crystal & symmetry & theory & remark & energy of mixing from AlGa3Te3Se and AlGa3S3Se in the P3m1 structure [meV/atom] \\
\hline
AlGa3Te2SSe & Cm & LDA & doubtful: it includes the strain energy of another functional's geometry & 20.96 \\